Computed values

## TaWAl6 intermetallic (#123)
DFT (LDA) results
N(E) within ~0.2 eV of EF: 0.462 states/eV per atom

## TiCoGe (P-62m)
RPBE results
remark: doubtful: the average over energy may be far from the value at the Fermi level itself, and can even change the other way
N(E) within ~0.2 eV of EF: 0.813 states/eV per atom
spin polarization near the Fermi level: 10.78 %

## InCuSn2 (Pmma)
RPBE results
N(E) within ~0.2 eV of EF: 0.433 states/eV per atom

## HfMo intermetallic (#221)
MS2 results
N(E) within ~0.2 eV of EF: 1.776 states/eV per atom
Fermi velocity averaged over the Fermi surface: 4.337 10⁵ m/s

## δ-hafnium(III) nitride
WC results
N(E) within ~0.2 eV of EF: 0.305 states/eV per atom
Fermi velocity averaged over the Fermi surface: 10.85 10⁵ m/s

## Pt3Zn3Sb2 (Pmm2), at 8 GPa
optB88-vdW results
N(E) within ~0.2 eV of EF: 0.403 states/eV per atom

## PbSi3C (#12), on the lattice of SnSi3C
DFT (PBE) results
remark: doubtful
N(E) within ~0.2 eV of EF: 0.362 states/eV per atom

## titanium disulphide (TiS2), 2D sheet
DFT (PBE) results
N(E) within ~0.2 eV of EF: 0.149 states/eV per atom

## manganese indium carbide (Mn3InC) (#221)
DFT (PBEsol) results
N(E) within ~0.2 eV of EF: 0.874 states/eV per atom
spin polarization near the Fermi level: -35.88 %
highest spin moment of any atom: 1.474 μ_B
Drude ħω_p (rms average over x, y and z): 3.302 eV
orientation-averaged ρλ product: 11.54 10⁻¹⁶ Ω m²

## Ge2InSbTe5 (#156), +3% uniaxial strain along [1-100]
DFT (r2SCAN) results
remark: doubtful
N(E) within ~0.2 eV of EF: 0.263 states/eV per atom

## Pb2SbTaO6 (#123), at 8 GPa
DFT (PBEsol) results
N(E) within ~0.2 eV of EF: 0.207 states/eV per atom

## Nb3Sb (Pm-3n), +2% biaxial strain in the (111) plane, other dimensions held
r2SCAN+rVV10 results
N(E) within ~0.2 eV of EF: 0.529 states/eV per atom

## CsCl-type LaMg
DFT (PBE) results
N(E) within ~0.2 eV of EF: 1.069 states/eV per atom
Fermi velocity averaged over the Fermi surface: 3.479 10⁵ m/s

## Ti2GaAl (Cmmm), +0.75% biaxial strain in the (100) plane
DFT (PBEsol) results
N(E) within ~0.2 eV of EF: 0.833 states/eV per atom
Fermi velocity averaged over the Fermi surface: 3.257 10⁵ m/s
total energy per atom referenced to zero strain: 0.898 meV atom⁻¹
average in-plane stress (σxx + σyy)/2 (tensile > 0): 1.760 GPa

## Fe2CoPd intermetallic (#123)
RPBE results
N(E) within ~0.2 eV of EF: 0.625 states/eV per atom
Fermi velocity averaged over the Fermi surface: 3.729 10⁵ m/s
spin polarization near the Fermi level: -56.62 %
highest spin moment of any atom: 2.908 μ_B

## molybdenum mononitride (MoN) (#194)
DFT (LDA) results
N(E) within ~0.2 eV of EF: 0.377 states/eV per atom

## VHfS2Se2, 2D sheet
DFT (LDA) results
N(E) within ~0.2 eV of EF: 0.570 states/eV per atom
spin polarization near the Fermi level: 75.28 %
highest spin moment of any atom: 0.983 μ_B

## WVO4 (Cmmm)
DFT (PBE) results
N(E) within ~0.2 eV of EF: 0.444 states/eV per atom
spin polarization near the Fermi level: 60.09 %
highest spin moment of any atom: 1.679 μ_B

## AgIn2 intermetallic (#139), started as I4/mmm
DFT (PBE) results
N(E) within ~0.2 eV of EF: 0.435 states/eV per atom
Fermi velocity averaged over the Fermi surface: 11.46 10⁵ m/s

## Ti4MoAl3 intermetallic (#8), -1% biaxial strain in the (100) plane
DFT (r2SCAN) results
N(E) within ~0.2 eV of EF: 0.735 states/eV per atom
total energy per atom referenced to zero strain: 2.667 meV atom⁻¹
average in-plane stress (σxx + σyy)/2 (tensile > 0): -2.194 GPa

## WNbMo2 intermetallic (#10), on the lattice of TaNbMo2
DFT (PBE) results
N(E) within ~0.2 eV of EF: 0.462 states/eV per atom
Fermi velocity averaged over the Fermi surface: 7.276 10⁵ m/s

## AgCu2Pb intermetallic (#216)
DFT (r2SCAN) results
N(E) within ~0.2 eV of EF: 0.230 states/eV per atom
Fermi velocity averaged over the Fermi surface: 11.10 10⁵ m/s

## BaAg2Pb intermetallic (#166), -3% uniaxial strain along [0001], other dimensions held
DFT (PBEsol) results
N(E) within ~0.2 eV of EF: 0.305 states/eV per atom
Fermi velocity averaged over the Fermi surface: 6.808 10⁵ m/s
σ_uniaxial (tensile > 0): -1.330 GPa

## tungsten tin telluride (WSnTe4) (#156)
rVV10 results
N(E) within ~0.2 eV of EF: 0.663 states/eV per atom